Co(0001) (clean surface), surface Co atom (bonded to H and 9 Co, and to Si of the adsorbate; 0.1 Å above the adsorbate-free surface's top heavy atom; one of 3 alike) beside reacted SiH3Cl (split into ClH2Si (on Co) and H (on Co)), at a coverage of 1.19/nm² | PBEsol ΔSCF on r2SCAN+rVV10 geometries (remark: its lab check passed, but had no case like this; other products may be lower; about the mean of a spin-split line) | Co 2p3/2 relative binding energy (substrate line set to zero) 0.00 eV